aqueous acid attack by H3O⁺ on cluster-modeled SiO2 (SiF3-OSi(OH)3) with hydrolytic Si-O bond rupture, 2 additional explicit water molecules, 1 M etchant, associative pathway, not the lowest path found / r2SCAN-D4/SMD//B3LYP-D4 (remark: this method missed its lab check; probably too high, as the hydronium must stay beside the bond) / Gibbs energy barrier at 25 °C (largest rise from the reactants or any minimum reached first): 74.2 kJ/mol